Simulation summary

| formula | space group | functional | result |
|---|---|---|---|
| intermetallic Pt2RhGa | P4/mmm | r2SCAN meta-GGA | absorptive part of the interband relative permittivity at 0.5 eV 29; absorptive part of the interband relative permittivity at 0.75 eV 25; absorptive part of the interband relative permittivity at 1 eV 32; absorptive part of the interband relative permittivity at 1.25 eV 31; absorptive part of the interband relative permittivity at 1.5 eV 33; absorptive part of the interband relative permittivity at 2 eV 25 |
| intermetallic Sr2PtAg2 | Cmcm | r2SCAN meta-GGA | absorptive part of the interband relative permittivity at 3 eV 7.4; absorptive part of the interband relative permittivity at 5 eV 3.5 |
| intermetallic Ca2RhGa | R3m | r²SCAN+rVV10 | absorptive part of the interband relative permittivity at 0.5 eV 83; absorptive part of the interband relative permittivity at 0.75 eV 20; absorptive part of the interband relative permittivity at 1 eV 8.1; absorptive part of the interband relative permittivity at 1.25 eV 8.8; absorptive part of the interband relative permittivity at 1.5 eV 12; absorptive part of the interband relative permittivity at 2 eV 8.4 |
| platinum rhodium selenide (Pt3RhSe8) | R-3m | r²SCAN+rVV10 | absorptive part of the interband relative permittivity at 0.5 eV 19; absorptive part of the interband relative permittivity at 0.75 eV 7.6; absorptive part of the interband relative permittivity at 1 eV 10; absorptive part of the interband relative permittivity at 1.25 eV 12; absorptive part of the interband relative permittivity at 1.5 eV 12; absorptive part of the interband relative permittivity at 2 eV 14 |
| intermetallic Zr2Mo | Fd-3m | r2SCAN meta-GGA | absorptive part of the interband relative permittivity at 3 eV 19; absorptive part of the interband relative permittivity at 5 eV 9.8 |
| intermetallic SrRh2Zn3 | Cmcm | r2SCAN meta-GGA | absorptive part of the interband relative permittivity at 0.5 eV 67; absorptive part of the interband relative permittivity at 0.75 eV 50; absorptive part of the interband relative permittivity at 1 eV 29; absorptive part of the interband relative permittivity at 1.25 eV 25; absorptive part of the interband relative permittivity at 1.5 eV 20; absorptive part of the interband relative permittivity at 2 eV 14 |
| lanthanum ruthenium antimonide (LaRuSb2) | P4/nmm | r²SCAN+rVV10 | absorptive part of the interband relative permittivity at 3 eV 8.3; absorptive part of the interband relative permittivity at 5 eV 8.8 |
| intermetallic Ba2MgGa3Sn4 | P-4m2 | r2SCAN meta-GGA | absorptive part of the interband relative permittivity at 3 eV 17; absorptive part of the interband relative permittivity at 5 eV 4.8 |
| calcium platinum silicide (Ca2Pt2Si) | C2/c | r2SCAN meta-GGA | absorptive part of the interband relative permittivity at 0.5 eV 32; absorptive part of the interband relative permittivity at 0.75 eV 25; absorptive part of the interband relative permittivity at 1 eV 17; absorptive part of the interband relative permittivity at 1.25 eV 15; absorptive part of the interband relative permittivity at 1.5 eV 13; absorptive part of the interband relative permittivity at 2 eV 13 |
| RhIr5 | P4/mmm | r2SCAN meta-GGA | absorptive part of the interband relative permittivity at 0.5 eV 91; absorptive part of the interband relative permittivity at 0.75 eV 65; absorptive part of the interband relative permittivity at 1 eV 47; absorptive part of the interband relative permittivity at 1.25 eV 38; absorptive part of the interband relative permittivity at 1.5 eV 37; absorptive part of the interband relative permittivity at 2 eV 36 |
| rhodium zinc boride (Rh4ZnB3) | Pmmm | r2SCAN meta-GGA | absorptive part of the interband relative permittivity at 0.5 eV 55; absorptive part of the interband relative permittivity at 0.75 eV 33; absorptive part of the interband relative permittivity at 1 eV 24; absorptive part of the interband relative permittivity at 1.25 eV 20; absorptive part of the interband relative permittivity at 1.5 eV 18; absorptive part of the interband relative permittivity at 2 eV 14 |
| LaNiO3 | Pm-3m | r²SCAN+U | absorptive part of the interband relative permittivity at 0.5 eV 3.7; absorptive part of the interband relative permittivity at 0.75 eV 4.4; absorptive part of the interband relative permittivity at 1 eV 5.6; absorptive part of the interband relative permittivity at 1.25 eV 6.8; absorptive part of the interband relative permittivity at 1.5 eV 3.8; absorptive part of the interband relative permittivity at 2 eV 2.3 |
| intermetallic Ti2MnRu | Fm-3m | r2SCAN meta-GGA | absorptive part of the interband relative permittivity at 3 eV 25; absorptive part of the interband relative permittivity at 5 eV 14 |
| intermetallic BaAg2Au | R-3m | r2SCAN meta-GGA | absorptive part of the interband relative permittivity at 3 eV 5.0; absorptive part of the interband relative permittivity at 5 eV 5.7 |
| intermetallic Ba2SrGa2 | Immm | r2SCAN meta-GGA | absorptive part of the interband relative permittivity at 0.5 eV 16; absorptive part of the interband relative permittivity at 0.75 eV 18; absorptive part of the interband relative permittivity at 1 eV 19; absorptive part of the interband relative permittivity at 1.25 eV 29; absorptive part of the interband relative permittivity at 1.5 eV 21; absorptive part of the interband relative permittivity at 2 eV 12 |
| Y3Pd2Al4 | C2/m | r2SCAN meta-GGA | absorptive part of the interband relative permittivity at 3 eV 9.7; absorptive part of the interband relative permittivity at 5 eV 7.1 |
| intermetallic Mn3Co | P4/mmm | r2SCAN meta-GGA | absorptive part of the interband relative permittivity at 0.5 eV 19; absorptive part of the interband relative permittivity at 0.75 eV 26; absorptive part of the interband relative permittivity at 1 eV 17; absorptive part of the interband relative permittivity at 1.25 eV 16; absorptive part of the interband relative permittivity at 1.5 eV 21; absorptive part of the interband relative permittivity at 2 eV 20 |
| intermetallic SrAu2ZnAl | I-4m2 | r2SCAN meta-GGA | absorptive part of the interband relative permittivity at 0.5 eV 56; absorptive part of the interband relative permittivity at 0.75 eV 31; absorptive part of the interband relative permittivity at 1 eV 22; absorptive part of the interband relative permittivity at 1.25 eV 29; absorptive part of the interband relative permittivity at 1.5 eV 26; absorptive part of the interband relative permittivity at 2 eV 18 |
| Rh6Ga5Al | Immm | r2SCAN meta-GGA | absorptive part of the interband relative permittivity at 3 eV 12; absorptive part of the interband relative permittivity at 5 eV 4.9 |
| intermetallic TaNb2Ga2 | P4/mbm | r2SCAN meta-GGA | absorptive part of the interband relative permittivity at 3 eV 16; absorptive part of the interband relative permittivity at 5 eV 11 |
| intermetallic Sc3Cu4Sn4 | Immm | r2SCAN meta-GGA | absorptive part of the interband relative permittivity at 3 eV 15; absorptive part of the interband relative permittivity at 5 eV 9.6 |
| vanadium manganese iron germanide (VMnFeGe) | F-43m | r2SCAN meta-GGA | absorptive part of the interband relative permittivity at 3 eV 27; absorptive part of the interband relative permittivity at 5 eV 11 |
| AsSTi | Immm | r2SCAN meta-GGA | absorptive part of the interband relative permittivity at 0.5 eV 33; absorptive part of the interband relative permittivity at 0.75 eV 15; absorptive part of the interband relative permittivity at 1 eV 12; absorptive part of the interband relative permittivity at 1.25 eV 15; absorptive part of the interband relative permittivity at 1.5 eV 18; absorptive part of the interband relative permittivity at 2 eV 25 |
| fcc iron | - | r2SCAN meta-GGA | absorptive part of the interband relative permittivity at 3 eV 13; absorptive part of the interband relative permittivity at 5 eV 5.0 |
| intermetallic TiTa3Mn2 | P4/mmm | r2SCAN meta-GGA | absorptive part of the interband relative permittivity at 3 eV 22; absorptive part of the interband relative permittivity at 5 eV 13 |
| Sr2ZnIn8 | P4/mmm | r2SCAN meta-GGA | absorptive part of the interband relative permittivity at 0.5 eV 159; absorptive part of the interband relative permittivity at 0.75 eV 86; absorptive part of the interband relative permittivity at 1 eV 51; absorptive part of the interband relative permittivity at 1.25 eV 47; absorptive part of the interband relative permittivity at 1.5 eV 31; absorptive part of the interband relative permittivity at 2 eV 15 |
| Pd2AgSe | Cmcm | r2SCAN meta-GGA | absorptive part of the interband relative permittivity at 3 eV 9.1; absorptive part of the interband relative permittivity at 5 eV 5.1 |
| Mg2Rh5Ge | Pbam | r2SCAN meta-GGA | absorptive part of the interband relative permittivity at 0.5 eV 152; absorptive part of the interband relative permittivity at 0.75 eV 95; absorptive part of the interband relative permittivity at 1 eV 55; absorptive part of the interband relative permittivity at 1.25 eV 36; absorptive part of the interband relative permittivity at 1.5 eV 30; absorptive part of the interband relative permittivity at 2 eV 21 |
| titanium rhodium boride (Ti2Rh6B) | Fm-3m | r2SCAN meta-GGA | absorptive part of the interband relative permittivity at 3 eV 29; absorptive part of the interband relative permittivity at 5 eV 6.4 |
| chromium cobalt indium carbide (CrCo2InC) | P4/mmm | r2SCAN meta-GGA | absorptive part of the interband relative permittivity at 0.5 eV 25; absorptive part of the interband relative permittivity at 0.75 eV 25; absorptive part of the interband relative permittivity at 1 eV 16; absorptive part of the interband relative permittivity at 1.25 eV 19; absorptive part of the interband relative permittivity at 1.5 eV 20; absorptive part of the interband relative permittivity at 2 eV 17 |
| intermetallic HfNiPd | I4mm | r2SCAN meta-GGA | absorptive part of the interband relative permittivity at 3 eV 12; absorptive part of the interband relative permittivity at 5 eV 12 |
| intermetallic CuGa | C2/m | r2SCAN meta-GGA | absorptive part of the interband relative permittivity at 0.5 eV 40; absorptive part of the interband relative permittivity at 0.75 eV 30; absorptive part of the interband relative permittivity at 1 eV 22; absorptive part of the interband relative permittivity at 1.25 eV 29; absorptive part of the interband relative permittivity at 1.5 eV 32; absorptive part of the interband relative permittivity at 2 eV 26 |